the reaction CH3CH(CH3)OH* → CH3CH(CH3)O* + H* on Ru(0001) precovered with 1.3 hfac per nm² (1.59 nm² cell, hfac: hexafluoroacetylacetonate) was studied in harmonic transition-state theory on RPBE//rev-vdW-DF2 (remark: the barrier may be too high, as the path starts above the reactants' lowest state; any barrier to entering the layer is left out; may be too fast, as any rise to the separated fragments isn't counted), where its decadic logarithm of the reactive sticking coefficient at 300 °C in the absence of blocking by the layer equals -10.6.
the reaction Rh(CH2CHCHCH2)(Cp)* → Rh(cyclo[CCHCHCHCH])(CH2CHCHCH2)* + H* on Rh(111) precovered with 10.2 O per nm² (surface cell area 1.57 nm²) was studied in harmonic transition-state theory on rev-vdW-DF2 (remark: this method missed its lab check on clean surfaces' barriers; only an estimate, as no saddle converged; may be too fast, as any rise to the separated fragments isn't counted), where its decadic logarithm of the reactive sticking coefficient at 300 °C in the absence of blocking by the layer equals 0.0.
Within harmonic transition-state theory on rev-vdW-DF2, the reaction MoCp(CO)2(NO)* → MoCp(CO)(NO)* + CO* on Mo(321) precovered with 10.8 H per nm² (surface cell area 1.67 nm²) (remark: this method missed its lab check on clean surfaces' barriers; may be too fast, as any rise to the separated fragments isn't counted) is found to have a decadic logarithm of the reactive sticking coefficient at 300 °C in the absence of blocking by the layer of 0.0.
Within harmonic transition-state theory on optB88-vdW//rev-vdW-DF2, the reaction Ir(C2H4)2(Cp)* → Ir(cyclo[CCHCHCHCH])(C2H4)2* + H* on Ir(211) precovered with 7.7 NH per nm² (surface cell area 1.82 nm²) (remark: the same calculation in rev-vdW-DF2 missed its lab check on clean surfaces' barriers; any barrier to entering the layer is left out; may be too fast, as any rise to the separated fragments isn't counted) is found to have a decadic logarithm of the reactive sticking coefficient at 300 °C in the absence of blocking by the layer of -1.2.
AlH(CH3)2* → Al(CH3)2* + H* on a NiAl(110) slab (Al/Ni-terminated) with a preadsorbed EtCp coverage of 3.0 nm⁻² (surface cell area 1.64 nm²) was studied in harmonic transition-state theory on optB88-vdW//rev-vdW-DF2 (remark: the same calculation in rev-vdW-DF2 missed its lab check on clean surfaces' barriers; the layer rearranges into a higher form than its reference, and a lower one may exist; any barrier to entering the layer is left out), where its decadic logarithm of the reactive sticking coefficient at 300 °C in the absence of blocking by the layer equals 0.0.
CoCl2* → CoCl* + Cl* on Co/Si-terminated CoSi(100) with 8.5 Cl/nm² preadsorbed (surface cell area 1.17 nm²) was studied in harmonic transition-state theory on optB88-vdW//rev-vdW-DF2 (remark: the same calculation in rev-vdW-DF2 missed its lab check on clean surfaces' barriers; the barrier may be too high, as the path starts above the reactants' lowest state; the surface itself rearranges; the layer rearranges into a higher form than its reference, and a lower one may exist; any barrier to entering the layer is left out; only an estimate, as no saddle converged), where its decadic logarithm of the reactive sticking coefficient at 300 °C in the absence of blocking by the layer equals -9.0.